Simulation summary

tantalum monoboride in I4₁/amd, tetragonal (slab: large) was studied in r2SCAN meta-GGA (remark: +1.16 eV on another face), where its E_ads(H) − E_ads(N) (r2SCAN) equals 1.57 eV.